La3WO6(BO3) in P63 by GW (G₀W₀@r²SCAN) => computed band gap 5.3 eV
PbCuIrO5 in C2/c by HSE06 => computed band gap 0.0 eV
tetragonal La4CoCu3 in P4/mmm by r2SCAN => computed band gap 0.0 eV
monoclinic RbSr2NpO6 in P21/c by HSE06 => computed band gap 3.2 eV
rhombohedral MgSb2Te4 in R-3m by HSE06 => computed band gap 0.8 eV
La5Cu in C2/m by r2SCAN => computed band gap 0.0 eV
monoclinic Cs2Sc2USe6 in C2/m by HSE06 => computed band gap 2.6 eV
rhombohedral EuZrP2 in R-3m by r2SCAN => computed band gap 0.0 eV
monoclinic NiIr2 in Cm by HSE06 => computed band gap 0.0 eV
trigonal CsRb3Cr2O8 in P-3m1 by HSE06 => computed band gap 4.5 eV
Sm2(CN2)NCl in Cmmm by HSE06 (remark: 4f levels left out) => computed band gap 2.7 eV
monoclinic Ag2CuRhF6 in P21/c by HSE06 => computed band gap 1.5 eV
C24H20N2O12 in P-1 by HSE06 => computed band gap 3.6 eV
CdH2SCl2 in Cmc21 by HSE06 => computed band gap 4.7 eV
orthorhombic MgFe2O(PO4)2 in Pnma by HSE06 => computed band gap 3.3 eV
monoclinic K3PmY2Se6 in C2/m by HSE06 (remark: 4f levels left out) => computed band gap 2.7 eV